- Hf<sub>4</sub>SiGe<sub>3</sub> [Pm, monoclinic]: DFT-LDA (remark: doubtful: it includes the strain energy of another functional's geometry) mixing enthalpy with respect to Pnma HfGe and Pnma HfSi 5.485 meV per atom